Calculated properties

Crystal, Space group, System, Theory, Remark, Result
ordered AlSe0.5S0.5, P2/m, -, SCAN+rVV10, -, ΔEf -0.93 eV per atom
LaPdAs2, R-3m, -, PBEsol+DMFT, -, largest long-lived d-shell local moment in the paramagnetic state 0.025 μB; max. instantaneous d moment 0.804 μB; m*/m_band 1.013
Sc3LiAl2, P4/mmm, -, HISS, -, theoretical Eg 0.00 eV
Nb2O2IBr3, P1, -, r²SCAN+D3(BJ), -, mean atomic volume 24.0 Å3/atom
Ga2AlPAs2, P3m1, -, PET-OMat-S (machine-learned potential), -, elastic modulus C44 36.20 GPa; ν (Hill average) 0.242; Vickers hardness (empirical model) 6.246 GPa; longitudinal sound speed in the polycrystalline material 5.362 km s⁻¹; shear sound speed (polycrystalline) 3.127 km s⁻¹; elastic Debye temperature θD 364.6 K
Ni2Ge, P63/mmc, (11-20)-plane biaxial strain: +0.5%, HISS, -, theoretical Eg 0.00 eV
V4GaGe, P4/mmm, -, MACE-MPA-0 (machine-learned potential), -, bulk modulus K 176 GPa
ScMn2Si2, I4/mmm, -, DFT-r2SCAN, -, magnetization M 0.89 Bohr magnetons per atom
CaIn3, Pm-3m, -, DFT-r2SCAN, doubtful, Fermi-surface average of vF 10.04 10⁵ m/s
BaGe2Br6, C2/m, -, r²SCAN+rVV10, -, ΔEf -1.34 eV per atom
ZrNbBi, I4/mmm, -, DFT-r2SCAN, -, ΔEf -0.28 eV per atom
Sr2MgAg, R3m, -, PET-OMat-S (machine-learned potential), -, bulk modulus K 17 GPa
CaAg2S2, P-3m1, -, DFT-r2SCAN, -, mh* (harmonic average over directions) 0.808 m₀
La2TaNb3Rh4, C222, -, DFT-PBEsol, without LO-TO splitting, highest-frequency Γ mode without LO–TO splitting 267 1/cm
Ag3VS2Se2, Cmm2, -, SevenNet-0 (machine-learned potential), -, mean atomic volume 28.5 Å3/atom
TiGe3O8, C2/m, -, DFT-PBEsol, -, lowest zone-centre optic mode frequency (negative when imaginary) 113.3 1/cm; isotropic average of the lattice thermal conductivity tensor at room temperature 19.64 W/mK; average κL at room temperature (isotopically pure) 20.09 W/mK
AgCo4Sn, F-43m, -, MACE-MPA-0 (machine-learned potential), -, arithmetic mean of the Voigt and Reuss shear moduli 45.07 GPa; aggregate Young's modulus Y (VRH) 122.4 GPa; elastic modulus C11 195.8 GPa; elastic modulus C12 118.2 GPa; elastic modulus C44 49.84 GPa; ν (Hill average) 0.358
Ca3Cd2, Immm, -, HISS, -, density of states within about 0.2 eV of the Fermi energy 0.632 states/eV per atom
Ag2LaCu, F-43m, -, MACE-MPA-0 (machine-learned potential), -, mean atomic volume 21.9 Å3/atom
Cs2SeI4, I4/mmm, "(001) in-plane biaxial strain of +3%, no out-of-plane cell relaxation", DFT (LDA), -, theoretical smallest valence-to-conduction band gap at the same k-point 1.496 eV
Ca3AlN, Pm-3m, -, SevenNet-l3i5 (machine-learned potential), without LO-TO splitting, highest-frequency Γ mode without LO–TO splitting 340 1/cm
LaAu2InO4, P-3m1, -, DFT-PBEsol, -, elastic modulus C33 253.0 GPa; elastic modulus C44 6.22 GPa; ν (Hill average) 0.421
Cd4SSeTe2, Pmm2, -, DFT-r2SCAN, -, density of states within about 0.2 eV of the Fermi energy 0.224 states/eV per atom
LaFe2Ga2, I4/mmm, -, MACE-MPA-0 (machine-learned potential), without LO-TO splitting, highest-frequency Γ mode without LO–TO splitting 196 1/cm
PbAg2S2, P-3m1, at the lattice parameters of BaAg2S2, M08-SO, -, theoretical smallest valence-to-conduction band gap at the same k-point 2.983 eV
ordered Mg0.5Zn0.5O, R-3m, -, MACE-MPA-0 (machine-learned potential), -, ΔEf -2.13 eV per atom
SnPbGe3Si3, Pm, "+2% biaxial strain in the (001) plane, other dimensions held", DFT-HSE06, -, theoretical Eg 0.00 eV
SrMg2Rh, R3m, -, r²SCAN+SOC, -, mean atomic volume 26.0 Å3/atom
Co2Ni4In2BC, I4/mmm, -, DFT-PBEsol, without LO-TO splitting, highest-frequency Γ mode without LO–TO splitting 745 1/cm
ordered MgS0.5Se0.5, I-42d, (001)-plane biaxial strain: -3%, PET-OMAD-S+D3(BJ) (machine-learned potential), -, "isotropic average of the lattice thermal conductivity tensor at room temperature 6.652 W/mK; κL (⊥ c, 300 K) 6.765 W/mK; κph ∥ c at room temperature 6.427 W/mK; average κL at room temperature (isotopically pure) 6.828 W/mK"
Hg2Zn3Se4Te, R3m, (0001)-plane biaxial strain: -0.5%, DFT-PBEsol, -, mean atomic volume 25.8 Å3/atom
WPd3, I4/mmm, uniaxially strained by +2% along [110], PET-OMAD-S (machine-learned potential), without LO-TO splitting, highest-frequency Γ mode without LO–TO splitting 220 1/cm